DFT results

1. monoclinic HfO₂, Cu–Lu complex (Cuᵢ–Lu_Hf), charge -2, atom: Lu with 7 O at 2.20 to 2.33 Å and 1 Cu at 2.60 Å, part of the defect: PBEsol ΔSCF on r2SCAN geometries (remark: such values missed their lab check, which had only other elements) core-level Lu 4d binding-energy shift (relative to Lu on Hf's site at charge -1) -0.14 eV